DFT results

harmonic transition-state theory on optB88-vdW//rev-vdW-DF2 predicts that the reaction SiHCl3* → SiCl3* + H* on Si/Ti-terminated Ti5Si3(0001) (remark: the same calculation in rev-vdW-DF2 missed its lab check on barriers; the program warned about an electronic state; it probably has a faster way to split) has a log10(k_f/s⁻¹) at 200 °C of 9.4, a log10(k_f/s⁻¹) at 300 °C of 10.0, a log10(k_f/s⁻¹) at 400 °C of 10.4, a lg(k_rev/s⁻¹) at 300 °C, site-normalised, unit coverages of -2.0 and a log10 of the probability of reaction per surface impingement from the gas at 300 °C of 0.0.

r2SCAN meta-GGA predicts that an Ru atom dissolved interstitially in amorphous Ge2As3Se5 (charge 0, mean over cells' lowest sites) (remark: this method missed its lab check; a learned potential made the glass; the guest binds to a flaw of the glass in some cells) has a shortest interatomic distance from Ru of 2.41 Å.